DFT results

Q: What does QSGW give for Hf1 S1 Se1 (space group P6₃mc) (uniaxial strain ∥ [11̄00]: -0.75%)?
A: The theoretical smallest direct gap is 2.751 eV.

Q: What does DFT (PBEsol) give for Bi1 Na3 Sb2 Sr3 (space group P6̄2m)?
A: The c33 is 64.78 GPa, the c44 is 25.31 GPa, the Poisson's ratio (Voigt–Reuss–Hill average) is 0.205, the polycrystalline P-wave velocity is 3.617 km/s, the S-wave velocity of the polycrystalline material is 2.204 km/s and the Θ_D (elastic) is 229.3 K.

Q: What does HLE16 give for F4 O2 Te1 Tl2 (space group I4/m)?
A: The average ε_∞ is 2.537 and the long-wavelength refractive index n_∞ averaged over polarisation directions is 1.593.

Task: estimate the PBEsol+DMFT result for Al3 Co2 Pt1 (space group Cmmm).
Answer: largest long-lived d-shell local moment in the paramagnetic state 0.220 Bohr magnetons, maximum instantaneous local moment of a d shell 1.343 Bohr magnetons and quasiparticle mass renormalisation 1.411

Q: What does PBEsol+SOC give for Al6 Co1 (space group R3̄m)?
A: The total magnetic moment per atom is 0.07 Bohr magnetons per atom.

Task: estimate the r2SCAN meta-GGA result for Ni1 Pt3 Zn1 (space group Cmcm) (in the ferromagnetic phase).
Answer: cell length a 3.905 Å, cell length b 18.33 Å, lattice parameter c 3.915 Å, mass per unit volume 16.82 g/cm³ and ⟨d_NN⟩ 2.630 Å

Task: estimate the HSE06 hybrid DFT result for Co1 Fe1 Ga1 Ru1 (space group F4̄3m).
Answer: theoretical E_g 0.00 eV

Task: estimate the MACE-MPA-0 (machine-learned potential) result for Al6 Co1 Ni2 Pt3 (space group Pm).
Answer: mean atomic volume 13.3 Å³ per atom

Q: What does HSE06 hybrid DFT give for CoPt2Ni8 (space group C2/m) (+1% biaxial strain in the (010) plane, other dimensions held)?
A: The theoretical E_g is 0.00 eV.

Q: What does rMGGAC give for C1 Fe2 Sn1 W1 (space group P4/mmm) (fixed Fe₂CrCSn cell)?
A: The theoretical E_g is 0.00 eV.

Task: estimate the rigid-ion Morse (force field) result for Ba2SrZr3O9 (space group Pmm2) (remark: doubtful).
Answer: mean atomic volume 14.6 Å³ per atom

Task: estimate the DFT (PBEsol) result for Mo8 Nb2 Ta1 (space group C2/m).
Answer: N(E) within ~0.4 eV of E_F 0.524 states/eV per atom